Calculated properties

Cs₃As₂Cl₉ (P-3m1), barium dopant on a cesium site (Ba_Cs) (site 2 of 2), 1-in-6 replacement by DFT-LDA (remark: doubtful: it includes the strain energy of another functional's geometry) => substitution energy -0.16 eV
Sc4PdGa3 (Pmm2), Nb substituting for Sc (next to 7 Ga), 1 in 16 by vdW-DF2 (remark: doubtful: it includes the strain energy of another functional's geometry) => substitution energy 1.07 eV
Ga4AlAs5 (I-4), Be substituting for Al, 1 in 4 by PET-OMat-S+D3(BJ) (machine-learned potential) => substitution energy 0.59 eV
antifluorite Mg₂Ge, antimony dopant on a magnesium site (Sb_Mg), 1-in-32 replacement by SevenNet-0+D3(BJ) (machine-learned potential) => substitution energy 1.13 eV
InAlPSb (R3m), Ge substituting for In (next to 4 Sb), 1 in 8 by MS1 (remark: doubtful: it includes the strain energy of another functional's geometry) => substitution energy 0.61 eV
AgAl₄ (C2/m), silicon dopant on an aluminum site (Si_Al), 1-in-24 replacement by DFT-LDA (remark: doubtful: it includes the strain energy of another functional's geometry) => substitution energy 0.55 eV
Ca4MgAg (P4/mmm), Li substituting for Ag, 1 in 4 by mBEEF => substitution energy 0.74 eV
beta-Nb2C (P-31m), Lu substituting for Nb, 1 in 18 by rev-vdW-DF2 (remark: doubtful: it includes the strain energy of another functional's geometry) => substitution energy 0.97 eV
ramsdellite-type TiO₂, magnesium dopant on a titanium site (Mg_Ti), 1-in-8 replacement by HSE06 hybrid DFT => substitution energy 6.49 eV
AgGaTe₂ (I-42d), lithium dopant on a gallium site (Li_Ga), 1-in-8 replacement by r2SCAN meta-GGA => substitution energy 0.27 eV
L12 VCo₃, ruthenium dopant on a vanadium site (Ru_V), 1-in-8 replacement by rev-vdW-DF2 (remark: doubtful: it includes the strain energy of another functional's geometry) => substitution energy 1.75 eV
Mg₇Y₃Ru (P6₃/mmc), iridium dopant on a ruthenium site (Ir_Ru), 1-in-4 replacement by MACE-MPA-0 (machine-learned potential) => substitution energy -0.98 eV
CaCu2O3 (Pmmn), Pb substituting for Cu, 1 in 16 by r2SCAN meta-GGA (remark: doubtful) => substitution energy 0.38 eV
BaSi₇P₁₀ (P1), germanium dopant on a phosphorus site (Ge_P) (site 3 of 10), 1-in-20 replacement by r2SCAN meta-GGA => substitution energy 1.51 eV
MgIr₄Zn₂Ga (P4/mmm), silicon dopant on a gallium site (Si_Ga), 1-in-4 replacement by PET-MAD-S 1.6 (machine-learned potential) => substitution energy -1.10 eV
Cu2La2O5 (Pbam), substitutional B impurity at the Cu site, 1 in 8 by HSE06 hybrid DFT => substitution energy -4.58 eV